Simulation summary

Formula	Symmetry	Case	Theory	Calculated Eg (direct) [eV]
Rb3SbBrCl5	P1, triclinic	non-spin-polarized	r2SCAN+rVV10	3.58